Crystal	System	Method	Remark	Result
iodine-doped CdTe (F-43m) with a dopant concentration of 2.3×10²⁰ atoms/cm³ (1.56% of the tellurium replaced)	non-SOC calculation, ordered array of charge-neutral dopants, undoped r2SCAN+rVV10 cell parameters	LAK on r²SCAN geometries	not checked against measurements	number of conduction electrons per impurity atom 1
rutile-type TiO2–ZrO2 superlattice with (101) interfaces	layers alternately 2 and 2 cation planes thick, stress-free, space group P21/c, axes in the ideal rutile setting, mechanically clamped single-domain response at 0 K	DFT-PBEsol	the same calculation in r2SCAN+rVV10 missed its lab check; undoped rutile TiO2 comes out much too soft	finite-field dielectric constant along the stacking direction between ±1 MV/cm 65.5; induced dipole moment per unit volume perpendicular to the layers at 1 MV/cm 5.71 μC/cm2; energy-storage density W at E = 1 MV/cm (E ⊥ layers) 2.82 J/cm³
short-circuited W(110)/Pca2_1-ZrO2(001)/W(110) heterostructure	8 cation planes thick, bcc W strained to fit the film, abrupt single-domain model, polarization counted from cubic fluorite, with 1/2 O added and 1/2 H added for each outermost cation at its top interface, polarized away from the top interface	PBEsol on r²SCAN+rVV10 geometries	not checked against measurements	change in conduction band offset at the top electrode relative to the stoichiometric interface -0.15 eV
reaction Al(CH3CH(CH2)CH3)2(Me-amd)* → Al(CH3CH(CH2)CH3)(Me-amd)* + CH3CH(CH2)CH3* on Al/Cu-terminated η2-CuAl(001) (axes b < c < a)	Me-amd: N,N'-dimethylacetamidinate	harmonic transition-state theory on rev-vdW-DF2	this method missed its lab check on barriers	200 °C forward rate constant, log10(k/s⁻¹) 9.5; 300 °C forward rate constant, log10(k/s⁻¹) 10.4; 400 °C forward rate constant, log10(k/s⁻¹) 11.0; log10 of the reverse rate constant in s⁻¹ at 300 °C, per site at unit coverages 0.8; log10 of the reactive sticking coefficient at 300 °C 0.0
substitutional B at a Si dangling-bond site with two C and one N back bonds near the nitrided SiO2/4H-SiC(11-20) interface	0.7 Å from interface 2, 4H-SiC side	hybrid DFT (HSE06)	one site in one model; shallow levels aren't counted	charge state of lowest formation energy for EF from Ev to Ec of 4H-SiC 0.00 e
H2* → 2 H* on CH2CHCH2-precovered Rh(211) (2.8 CH2CHCH2/nm²)	1.07 nm² surface supercell	harmonic transition-state theory on optB88-vdW//rev-vdW-DF2	the same calculation in rev-vdW-DF2 missed its lab check on clean surfaces' barriers; an adsorbed state may be short-lived; it may split as it lands; the barrier may be too high, as the path starts above the reactants' lowest state	200 °C forward rate constant, log10(k/s⁻¹) 10.0; 300 °C forward rate constant, log10(k/s⁻¹) 10.6; 400 °C forward rate constant, log10(k/s⁻¹) 11.1
initially bare α-Al2O3(0001), after replacing 7.3 O per nm² by S	1.37 nm² cell	r²SCAN+rVV10	a rebuilt layer, which a real surface needn't reach	average Bader charge, before surface modification, on surface Al atoms that receive 1 added S 2.59 e; post-modification mean Bader charge of surface Al bound to 1 added S 2.54 e; dbb(Al–O), mean over intact back bonds, before modification, surface Al bonded to 1 added S 1.875 Å; mean interatomic distance along intact Al–O back bonds in the modified surface, for surface Al binding 1 added S 1.832 Å
gaseous TeCl(SH)	name: chloro(sulfanyl)tellurium	binary-encounter-Bethe (BEB) theory on G0W0 levels//ωB97X-D3(BJ)	not checked against measurements	k_ion (Maxwellian electrons, kBT = 2 eV) 6.6e-16 m³/s; k_ion (Maxwellian electrons, kBT = 3 eV) 4.5e-15 m³/s; k_ion (Maxwellian electrons, kBT = 5 eV) 2.5e-14 m³/s; k_ion (Maxwellian electrons, kBT = 10 eV) 1.1e-13 m³/s
slab model of the tetragonal ZrO2 (100) surface (P42/nmc, free-standing, 5 cation layers)	clean slab, indexed to a 3.6 × 3.6 × 5.2 Å bulk cell	LDA on r²SCAN+rVV10 geometries	not checked against measurements; it may have no barrier to the lower form; only metastable	surface energy per unit area (mean of both faces) 1.7 J/m^2; E_rel (reference: bulk monoclinic P21/c) 867.7 meV per cation; absolute value of the vacuum-level discontinuity across the film 0.00 eV
protonolysis reaction Si(CH3)4(g) + CH3SH(g) → Si(CH3)3(SCH3)(g) + CH4(g)	-	ωB97X-D3(BJ)	-	ΔrS(298 K, 1 bar) -3.6 J/(mol K); vibrational zero-point term in ΔrH 3.8 kJ/mol
aqueous conversion of [Ba(OH)(H2O)7]⁺ (dodecahedral, singlet) to [Ba(OH)(H2O)5]⁺ (octahedral, singlet)	water gained or lost referenced to the liquid	LC-ωPBE-D3(BJ)/SMD//B3LYP-D4 with no outer waters	not checked against measurements	ΔG° at 25 °C 6.8 kJ/mol
reaction Ir(C2H4)2(Cp)* → Ir(cyclo[CCHCHCHCH])(C2H4)2* + H* on Ir(211) precovered with 7.7 NH per nm²	1.82 nm² surface supercell	rev-vdW-DF2	this method missed its lab check on clean surfaces' barriers; any barrier to entering the layer is left out	Ea,app (from the gas-phase reactant) -0.32 eV